Calculated properties

Formula & Case & Method & Remark & ¹⁷O C_Q [MHz] \\
\hline
low-density non-crystalline InGaZnO$_4$ (mass density 4.75 g/cm³) & O atom (bonded to 1 In and 2 Ga; 3.82 Å from the defect) at interstitial H (charge -1; as H on metal; nearest metals In at 1.7 Å, Zn at 2.8 Å, Ga at 3.6 Å and Ga at 3.8 Å) & LAK on r2SCAN geometries & such values missed their lab check; a learned potential made the glass; usually not the lowest form at this charge & 3.58 \\